Computed values

Ra2Ag5AmS6 (C2/m) / DFT (r2SCAN) / calculated SOC-corrected band gap 0.00 eV
rhombohedral Rb₂Zn₃AcF₁₂ (R3̄m) / DFT (r2SCAN) / calculated SOC-corrected band gap 0.00 eV
rhombohedral SnBi₂Po₄ (R3̄m) / hybrid DFT (HSE06) / calculated SOC-corrected band gap 0.00 eV
tetragonal Ba₂Mg₃ZnSn₄ (P4̄m2) / DFT (r2SCAN) / calculated SOC-corrected band gap 0.00 eV
PtBi3Te (P21/m) / r2SCAN+rVV10 / calculated SOC-corrected band gap 0.00 eV
Pt2Se3 (R-3m) / hybrid DFT (HSE06) / calculated SOC-corrected band gap 0.00 eV
tetragonal Y₂HfPt₂ (P4/mbm) / DFT (r2SCAN) / calculated SOC-corrected band gap 0.00 eV
tetragonal Nb₂RuPt (P4/mmm) / DFT (r2SCAN) / calculated SOC-corrected band gap 0.00 eV
tetragonal Hf₂FePd (P4/mmm) / DFT (r2SCAN) / calculated SOC-corrected band gap 0.00 eV
orthorhombic Ni₆Pt₅Ga (Immm) / DFT (r2SCAN) / calculated SOC-corrected band gap 0.00 eV
monoclinic Nb₂PtSe₄S₂ (C2/m) / hybrid DFT (HSE06) / calculated SOC-corrected band gap 0.00 eV
CaLa3Sb4 (Pm-3m) / r2SCAN+rVV10 / calculated SOC-corrected band gap 0.00 eV